DFT results

At the r2SCAN+rVV10 level, CaSnF<sub>6</sub> (space group P4<sub>2</sub>/mcm) shows a formation energy of -3.36 eV per atom.

At the r2SCAN+rVV10 level, InGa<sub>3</sub>As<sub>3</sub>P (space group Pmn2<sub>1</sub>) shows a bulk modulus of 74 GPa.